Simulation summary

PdNiLaAs₂ [P4/nmm, tetragonal]
functional: r2SCAN
interband ε2 (3 eV): 13
interband ε2 (5 eV): 7.5

Al₃Ga₈Ca₃ [Immm, orthorhombic]
functional: r2SCAN
absorption of a small sphere in water (400 to 700 nm): 9.3 μm²/μm³
absorption of a small sphere in water (700 to 1350 nm): 4.2 μm²/μm³

Ir₃Co₇ [Amm2, orthorhombic]
functional: r2SCAN
resistivity times mean free path along worst axis: 10.5 ×10⁻¹⁶ Ω m²
spin polarisation of current: -24 %

V₄ZrS₈ [P6₃/mmc, hexagonal]
functional: r2SCAN
mean electron effective mass: 3.30 electron masses

ZnCa₂SbAs [P2₁/m, monoclinic]
functional: r2SCAN+rVV10 shifted to the HSE06 gap
refractive index at long wavelengths: 3.10
electronic permittivity: 9.63
refractive index at 589 nm: 4.22
birefringence at long wavelengths: 0.406
birefringence at 589 nm: 0.745
onset of direct absorption at 1 per μm: 1.85 eV

Al₈MoSc₃ [R3m, rhombohedral]
functional: r2SCAN
elastic constant (C11): 229 GPa
elastic constant (C12): 49.9 GPa
elastic constant (C13): 54.6 GPa
elastic constant (C33): 212 GPa
elastic constant (C44): 93.3 GPa
elastic constant (C14): 4.3 GPa

CaPdIn [P-62m]
functional: r2SCAN
permittivity at 633 nm (ε1): -12
permittivity at 633 nm (ε2): 11

Sn₂Au₈Si [C2/m, monoclinic]
functional: r2SCAN
volume: 19.4 Å³ per atom

Pt₃IrNi₂ [Cmmm, orthorhombic]
functional: r2SCAN
states at the Fermi level per eV per atom of its element (Ni 3d): 1.20
states at the Fermi level per eV per atom of its element (Ir 5d): 1.63
states at the Fermi level per eV per atom of its element (Pt 5d): 0.76

AgNTe₂ [Cmmm, orthorhombic]
functional: r2SCAN+rVV10
states at the Fermi level: 0.32 per eV per atom

Zr4VZn3 [P4/mmm]
functional: r2SCAN
volume: 18.7 Å³ per atom

Ca4Bi3 [I-43d]
functional: r2SCAN+rVV10
mean Bader charge (Ca): 1.37 e
mean Bader charge (Bi): -1.82 e